According to SevenNet-0 (machine-learned potential), NbZrN2 [P-1] has an energy difference ΔE with respect to the Pmma ordered configuration of -10.16 meV/atom.